{"compound": "bare RuAl(110)", "system": "Al atom (bonded to C and 2 Cl, and to 2 Ru and Al of the surface) of intact adsorbed AlMeCl2, coverage 1.00 per nm²", "method": "r²SCAN+rVV10", "remark": "at best metastable, as a reacted form is lower", "bond length Al-C [Å]": 1.95, "bond length Al-Cl [Å]": 2.22, "shortest bond length Al-Ru (to the surface) [Å]": 2.68, "longest bond length Al-Ru (to the surface) [Å]": 2.69, "bond length Al-Al (to the surface) [Å]": 2.73, "height above the adsorbate-free surface's top heavy atom [Å]": 2.2}
{"compound": "bare α-Al2O3 (0001) substrate", "system": "Al atom (in C2H5Al; bonded to C, and to 3 O of the surface) of reacted AlEt3 (split into C2H5Al (on O) and 2 × C2H5 (on Al)), coverage = 0.73/nm2", "method": "r²SCAN+rVV10", "remark": "other products may be lower", "bond length Al-C [Å]": 1.94, "shortest bond length Al-O (to the surface) [Å]": 1.81, "longest bond length Al-O (to the surface) [Å]": 1.86, "height above the adsorbate-free surface's top heavy atom [Å]": 1.0}
{"compound": "Si(100)-(2×1), with one F on each dimer atom", "system": "Al atom (in C5H13AlO; bonded to 2 C and O, and to F of the surface) of reacted AlMe2(OiPr) (turned into C5H13AlFO (with F from the slab, on Si)), coverage 0.85 per nm²", "method": "r²SCAN+rVV10", "remark": "other products may be lower", "bond length Al-C [Å]": 1.95, "bond length Al-O [Å]": 1.96, "bond length Al-F (to the surface) [Å]": 1.74, "height above the adsorbate-free surface's top heavy atom [Å]": 0.6}
{"compound": "4H-silicon carbide", "system": "point defect Al_C, 4H host, defect with charge +4 and Cs point-group symmetry", "method": "RPBE at r²SCAN's lattice", "bond length Al-C (the shortest at the defect, 96-site cell, one k-point) [Å]": 2.007}